Computed values

SevenNet-l3i5 (machine-learned potential) run on orthorhombic AuInSe (Cmme) (remark: doubtful: it relaxed to a cell whose proportions differ from the given one's by over 8%) finished: formation energy per atom = -0.05 eV/atom
LDA run on 3R-MoSe2 (R3m), -2% biaxial strain in the (0001) plane finished: cell volume per atom = 18.9 A^3/atom